{"formula": "solongoite (Ca2[B3O4(OH)4]Cl)", "xc": "DFT (r2SCAN)", "Cl 3p electron count per atom (filled states)": 5.7, "barycentre of the filled part of the Cl 3p band referenced to the valence band edge E_v [eV]": -0.96}
{"formula": "orthorhombic Tl2BaCeF8", "sg": "Pmmm", "xc": "DFT (r2SCAN)", "Ce 5d electron count per atom (filled states)": 1.1, "barycentre of the filled part of the Ce 5d band referenced to the valence band edge E_v [eV]": -4.10, "Ce 4f electron count per atom (filled states)": 0.8, "barycentre of the filled part of the Ce 4f band referenced to the valence band edge E_v [eV]": -2.77, "F 2p electron count per atom (filled states)": 5.6, "barycentre of the filled part of the F 2p band referenced to the valence band edge E_v [eV]": -2.81}
{"formula": "orthorhombic ordered Rb1.5Na0.5Te", "sg": "Ibam", "xc": "r2SCAN+rVV10", "Rb 4p electron count per atom (filled states)": 6.0, "barycentre of the filled part of the Rb 4p band referenced to the valence band edge E_v [eV]": -11.05, "Te 5s electron count per atom (filled states)": 1.8, "barycentre of the filled part of the Te 5s band referenced to the valence band edge E_v [eV]": -8.84, "Te 5p electron count per atom (filled states)": 5.3, "barycentre of the filled part of the Te 5p band referenced to the valence band edge E_v [eV]": -0.45}
{"formula": "cubic Ba4Bi3NiO12", "sg": "Im-3m", "xc": "r2SCAN+U", "Ba 5p electron count per atom (filled states)": 5.9, "Ba 5p-band center vs. E_F (occupied states) [eV]": -12.19, "Bi 6s electron count per atom (filled states)": 1.1, "Bi 6s-band center vs. E_F (occupied states) [eV]": -9.79, "Bi 6p electron count per atom (filled states)": 1.1, "Bi 6p-band center vs. E_F (occupied states) [eV]": -5.47}
{"formula": "cubic TaRh2Zn", "sg": "Fm-3m", "xc": "DFT (r2SCAN)", "Ta 5d electron count per atom (filled states)": 3.9, "Ta 5d-band center vs. E_F (occupied states) [eV]": -3.83, "Rh 4d electron count per atom (filled states)": 8.4, "Rh 4d-band center vs. E_F (occupied states) [eV]": -3.59, "Zn 3d electron count per atom (filled states)": 10, "Zn 3d-band center vs. E_F (occupied states) [eV]": -7.75}
{"formula": "monoclinic C12H17NO4S", "sg": "P21", "xc": "r2SCAN+rVV10", "N 2p electron count per atom (filled states)": 3.9, "barycentre of the filled part of the N 2p band referenced to the valence band edge E_v [eV]": -7.38, "S 3p electron count per atom (filled states)": 4.3, "barycentre of the filled part of the S 3p band referenced to the valence band edge E_v [eV]": -2.15}
{"formula": "K3Cu2NiF9", "sg": "C2", "xc": "r2SCAN+U", "F 2p electron count per atom (filled states)": 5.8, "barycentre of the filled part of the F 2p band referenced to the valence band edge E_v [eV]": -3.14}
{"formula": "hexagonal lanthanum fluorocarbonate", "sg": "P-62m", "xc": "DFT (r2SCAN)", "O 2p electron count per atom (filled states)": 4.7, "barycentre of the filled part of the O 2p band referenced to the valence band edge E_v [eV]": -3.02, "F 2p electron count per atom (filled states)": 5.4, "barycentre of the filled part of the F 2p band referenced to the valence band edge E_v [eV]": -3.82}